At the GAM level, tetragonal ordered YNi2Ge1.5Si0.5 (space group P-4m2) shows a density of states within about 0.4 eV of the Fermi level of 0.555 states/eV per atom. At the MN15-L level, a Pb atom occupying a Ta lattice site (PbTa) (site 2 of 5) in orthorhombic Ta11Nb (space group Cmmm) (9.09% Pb doping) shows a density of states within about 0.4 eV of the Fermi level of 0.913 states/eV per atom. According to DFT (PBEsol), a Si atom occupying a C lattice site (SiC) (site 3 of 3) in rhombohedral Ti5RuAlC3 (space group R3m) (1-in-12 replacement) has a density of states within about 0.4 eV of the Fermi level of 0.486 states/eV per atom. According to DFT (r2SCAN), a neutral Pd vacancy (site 3 of 3) in Sr2Pd4GeAs3 (space group P-4m2) (30-atom cell) has a density of states within about 0.4 eV of the Fermi level of 0.487 states/eV per atom. At the hybrid DFT (HSE06) level, hexagonal Ti5Co (space group P63/mmc) shows a density of states within about 0.4 eV of the Fermi level of 0.896 states/eV per atom. According to DFT (PBEsol), a vanadium atom occupying a Cr lattice site (site 2 of 2) in rhombohedral Cr2AlC (space group R3m) (1-in-14 replacement) has a density of states within about 0.4 eV of the Fermi level of 0.840 states/eV per atom. According to BEEF-vdW, monoclinic Cu3AgBi2O6 (space group P21/c) has a density of states within about 0.4 eV of the Fermi level of 0.430 states/eV per atom. At the DFT (PBEsol) level, a Hf atom occupying an Y lattice site (HfY) (12-fold site) in cubic Y4O (space group Pm-3m) (1-in-32 replacement) shows a density of states within about 0.4 eV of the Fermi level of 1.110 states/eV per atom. At the OFR2 level, hexagonal ordered Sc1.5Al0.5N (space group P63/mmc) shows a density of states within about 0.4 eV of the Fermi level of 0.347 states/eV per atom. At the DFT (PBEsol) level, Gd3AlO (space group C222) shows a density of states within about 0.4 eV of the Fermi level of 1.023 states/eV per atom and a largest spin moment on one atom of 6.921 μB. At the r2SCAN+rVV10 level, triclinic Y6GeP2Se3 (space group P-1) shows a density of states within about 0.4 eV of the Fermi level of 0.271 states/eV per atom. According to MS-B86bl, a neutral C vacancy (site 4 of 5) in Hf2Zr2MoC5 (space group R3m) (30-atom cell) has a density of states within about 0.4 eV of the Fermi level of 0.224 states/eV per atom. At the r2SCAN+SOC level, a neutral missing Zr atom (VZr) (site 1 of 3) in rhombohedral Zr6NbC7 (space group R-3m) (42 atoms/cell) (remark: doubtful: the cell's symmetry or starting geometry may have kept it from a lower structure) shows a density of states within about 0.4 eV of the Fermi level of 0.270 states/eV per atom. According to DFT (PBEsol), neutral antisite Mo on the Ta sublattice (MoTa) (site 1 of 2) in tetragonal Ta2MoAlN2 (space group P4/nmm) (48 atoms/cell) has a density of states within about 0.4 eV of the Fermi level of 0.333 states/eV per atom. At the DFT (PBEsol) level, monoclinic Nb2Ru2Al (space group C2/m) shows a density of states within about 0.4 eV of the Fermi level of 0.831 states/eV per atom. According to r2SCAN+rVV10, a neutral missing Fe atom (VFe) in tetragonal FeAl5 (space group I4/mcm) (24 atoms/cell) has a density of states within about 0.4 eV of the Fermi level of 0.459 states/eV per atom. At the DFT (r2SCAN) level, Mo substituting for Zr in Zr4FeCo (space group I422) (1 in 16) shows a density of states within about 0.4 eV of the Fermi level of 0.998 states/eV per atom. According to r2SCAN+SOC, tetragonal MgLa2Sn9 (space group P4/mmm) has a density of states within about 0.4 eV of the Fermi level of 0.470 states/eV per atom. According to hybrid DFT (HSE06), HfSi (space group Fm-3m) has a density of states within about 0.4 eV of the Fermi level of 0.180 states/eV per atom. At the DFT (PBEsol) level, trigonal HfZrN (space group P3m1) shows a density of states within about 0.4 eV of the Fermi level of 0.747 states/eV per atom. According to rMS-RPBEl, an Ir atom occupying a Zr lattice site (IrZr) in tetragonal ZrS (space group P4/nmm) (1-in-16 replacement) (remark: doubtful: the cells may differ in a second way, such as a distortion that only some of them made, so their differences needn't come from the stated change) has a density of states within about 0.4 eV of the Fermi level of 0.498 states/eV per atom. According to DFT (PBEsol), a Zr atom occupying a Ca lattice site (ZrCa) (next to 6 Au and 2 Pd) in monoclinic Ca6PdAu5 (space group C2/m) (1-in-18 replacement) has a density of states within about 0.4 eV of the Fermi level of 0.564 states/eV per atom. According to DFT (r2SCAN), Sn substituting for W in WP2 (space group C2/m) (1 in 12) has a density of states within about 0.4 eV of the Fermi level of 0.328 states/eV per atom. At the WC level, neutral antisite Ga on the Y sublattice (GaY) in orthorhombic ordered YGa1.5Al1.5 (space group Pmmm) (32 atoms/cell) shows a density of states within about 0.4 eV of the Fermi level of 0.390 states/eV per atom. According to DFT (PBEsol), a Hg atom occupying a Ga lattice site (HgGa) in tetragonal ordered In0.5Ga0.5S (space group I4/mcm) (1-in-8 replacement) has a density of states within about 0.4 eV of the Fermi level of 0.189 states/eV per atom. At the OFR2 level, L21 MnCo2Al shows a density of states within about 0.4 eV of the Fermi level of 0.647 states/eV per atom, a spin polarisation near the Fermi level of 63.60 % and a largest spin moment on one atom of 2.660 μB. According to DFT (r2SCAN), a S atom occupying a B lattice site (SB) (site 2 of 3) in tetragonal YB4 (space group P4/mbm) (3.12% S doping) has a density of states within about 0.4 eV of the Fermi level of 0.130 states/eV per atom. According to r2SCAN-L, orthorhombic HfW2MoSi7As (space group Amm2) (closely spaced impurity pair) has a density of states within about 0.4 eV of the Fermi level of 0.273 states/eV per atom. According to TM, rhombohedral Ti2GeN (space group R-3m) has a density of states within about 0.4 eV of the Fermi level of 0.672 states/eV per atom. According to r2SCAN+SOC, Zr2Zn3 (space group P4/mbm) has a density of states within about 0.4 eV of the Fermi level of 0.431 states/eV per atom. At the hybrid DFT (HSE06) level, Se substituting for S (next to 3 Re) in Re3SnS4Te4 (space group R3m) (1 in 16) shows a density of states within about 0.4 eV of the Fermi level of 0.325 states/eV per atom. According to AM05, a Bi atom occupying a Sn lattice site (BiSn) (next to 3 Ni and 3 Pd) in trigonal PdAuNiSn2 (space group P3m1) (1-in-12 replacement) has a density of states within about 0.4 eV of the Fermi level of 0.389 states/eV per atom.